Crystal & Symmetry & Case & Theory & Share of Cl s at the bottom of a free layer's empty states [%] & Share of Cl p at the bottom of a free layer's empty states [%] & Share of Mg s at the bottom of a free layer's empty states [%] & Share of S s at the bottom of a free layer's empty states [%] & Share of S p at the bottom of a free layer's empty states [%] \\
\hline
Mg2SCl2 & P-3m1 & orbitals: Cl Mg S & r2SCAN+rVV10 & 1 & 7 & 64 & 2 & 0.0 \\